DFT results

Calculations on an unsupported (011) nanosheet comprising 8 cationic layers of m-HfO$_{2}$ (P21/c) (with 1 H2O taken up on each face per 37 Å² cell) with LDA on r²SCAN+rVV10 geometries (remark: not checked against measurements; sensitive to the arrangement of H) yield an absolute value of the vacuum-level discontinuity across the film of 0.00 eV. With PBEsol on r²SCAN+rVV10 geometries, we obtain for an unsupported (111) nanosheet comprising 5 cationic layers of m-Hf$_{0.5}$Zr$_{0.5}$O$_{2}$ (P21/c) (Hf and Zr in alternate planes, with 3 HCl taken up on each face per 49 Å² cell) (remark: not checked against measurements; sensitive to the arrangement of H) an absolute value of the vacuum-level discontinuity across the film of 0.79 eV.